DFT results

When chromous phosphate (C2) is calculated with r2SCAN+U+rVV10, the enthalpy of formation is -2.2 eV per atom.
We ran r2SCAN+U on Be3Co2O5 (Cc) and found that its enthalpy of formation is -2.2 eV per atom.
We ran r2SCAN+U on WMoO6 (P21/c) and found that its enthalpy of formation is -2.0 eV per atom.
When ReNBr3 (P-1) is calculated with r2SCAN+rVV10, the enthalpy of formation is -0.3 eV per atom.